DFT results

Task: estimate the DD-RSH-CAM result for a fluorine substitutional on phosphorus (F_{P}) in cubic GaAl₃P₄ (P-43m, #215) (alloy with an ordered atomic arrangement).
Answer: E(0/2+) - E_VBM 1.14 eV and E_CBM - E(0/2+) 1.32 eV

Q: What does r²SCAN with HSE06 band edges give for interstitial Au in Ga3AlP4 (P-43m) (an ordered alloy) (remark: a lower state may be missing; spin-orbit coupling matters here, and is left out; less sure for a partly filled d or f shell)?
A: The E(-/+) - E_VBM is 1.52 eV and the E_CBM - E(-/+) is 0.76 eV.

Task: estimate the r2SCAN result for a substitutional arsenic atom paired with a native silicon interstitial (As_{Si}–Siᵢ) in Si (M_tot = 1 μ_B at q = 0, M_tot = 0 μ_B at q = -1) (remark: it has rearranged away from the named sites; this method missed its lab check).
Answer: E(-/0) - E_VBM 0.52 eV and E_CBM - E(-/0) 0.25 eV

Q: What does r²SCAN with HSE06 band edges give for interstitial argon (Arᵢ) in orthorhombic YF₃ (Pnma, #62) (remark: the carriers may be the host's own; a lower state may be missing; a charge may not be stable; the host's gap may be too narrow; the carriers probably lie mostly on the host's atoms)?
A: The E(2-/0) - E_VBM is 9.01 eV, the E_CBM - E(2-/0) is 1.25 eV, the E(4-/2-) - E_VBM is 9.64 eV and the E_CBM - E(4-/2-) is 0.62 eV.